Calculated properties

Crystal & Symmetry & Case & Theory & Remark & Magnetization M [Bohr magnetons per atom] & experiment \\
\hline
PaSb$_2$ & - & slab cut parallel to the (100) plane, about 9 Å thick, with Pb for the outermost Sb & LDA & doubtful & 0.00 & - \\
Mn$_3$Sn (0001) & P6$_3$/mmc & 8.5 Å film & PBEsol & - & 1.66 & - \\
Cr$_2$MnO$_4$ & Fd$\bar{3}$m & - & PW91 & not the ground state & 1.57 & saturation moment per atom = 0.171 μB (spinel) \\
thortveitite-type Mn$_2$P$_2$O$_7$ & C2/m & - & r²SCAN & not the ground state & 0.91 & - \\
Sb2MnFeO6 & R3 & - & r²SCAN & not the ground state & 0.79 & - \\
TiCo & Pm-3m & (110) surface, 16.6 Å film & LDA & - & 0.00 & - \\
Ti$_2$ZrVO$_8$ & C222 & - & r²SCAN & - & 0.08 & - \\
hcp Co & P63/mmc & (0001) surface, 12.1 Å film & rSCAN & - & 1.78 & - \\
MnP & - & (100) film, about 8 Å thick & LDA & - & 0.90 & - \\
EuTe (001) & Fm$\bar{3}$m & 9.6 Å film & PBEsol & - & 3.50 & - \\
Ni & Fm-3m & (001) surface, 15.6 Å film & PBE & - & 0.65 & - \\
MnZnF$_2$Cl$_2$ & Cmmm & - & PBEsol+U & - & 0.83 & - \\
TiNbO$_4$ & Pnc2 & - & r²SCAN & - & 0.17 & - \\
FeSe & - & slab cut parallel to the (10$\bar{1}$0) plane, about 10 Å thick & PBE & - & 0.99 & - \\
CoPd (10$\bar{1}$0) & R$\bar{3}$m & 6.1 Å film & PBE & - & 1.11 & - \\
NiAs-type CrSb & - & - & PBEsol & - & 1.30 & - \\
MnGa & - & slab cut parallel to the (110) plane, about 9 Å thick ({100} on the underlying cubic axes), with Sn for the outermost Ga & PBEsol & - & 1.24 & - \\
Ti$_2$HfVO$_8$ & Pm & - & PBE+U & - & 0.08 & - \\
Ni$_2$PClBr$_2$ & Pmm2 & 2D sheet, 2 layers & PBE+D3(BJ) & - & 0.18 & - \\
karelianite (V$_2$O$_3$) & - & - & r2SCAN+D3(BJ)-ATM & doubtful: the result may owe much to the strain of another method's geometry & 0.80 & - \\
Li$_2$VAlO$_4$ & Pmmn & - & HSE06 & - & 0.25 & - \\
W & - & (111) film, about 7 Å thick, with Fe for the outermost W & optB86b-vdW & - & 0.54 & - \\
ordered Hf$_{1.5}$Ti$_{1.5}$CrN$_4$ & Immm & - & WC & - & 0.32 & - \\
VOCl & Pmmn & sheet, 2 layers & LDA+U & - & 0.67 & - \\
CrPtTe$_2$ (11$\bar{2}$0) & P$\bar{3}$m1 & 8.4 Å film & PBEsol & - & 0.76 & - \\
MgMnZn$_2$Cl$_8$ & - & 2D sheet & PBE+U & - & 0.42 & - \\
CuNi$_2$I$_6$ & C2/m & 2D sheet, 2 layers & r2SCAN+rVV10 & not the ground state & 0.46 & - \\
Ru$_3$HgB & Pm$\bar{3}$m & - & MS2 & - & 0.35 & - \\
CoFe & - & (110) film, about 10 Å thick, with Pt for the outermost Fe & r²SCAN & - & 1.90 & - \\
AlRhCo2 & Pmmm & - & PBEsol & - & 0.61 & - \\
Mn$_2$SbPSe$_6$ & R3 & - & rVV10 & - & 0.80 & - \\
1T-FeCl2 & P-3m1 & sheet, 3 layers & LDA (VWN) & - & 1.33 & - \\